r2SCAN+rVV10 shifted to the HSE06 gap predicts that CsRb₂SbCl₆ [R3] has a static refractive index n(0) of 1.73, a high-frequency dielectric constant ε∞ of 3.01, a n at 589 nm of 1.78, a long-wavelength refractive-index anisotropy of 0.022, a refractive-index anisotropy at 589 nm of 0.025 and a νd of 20. r2SCAN+rVV10 gives the 119Sn Mössbauer resonance in BiSnS₂Cl [C2/m] a mean isomer shift δ with respect to CaSnO₃ or SnO₂ of 4.07 mm/s.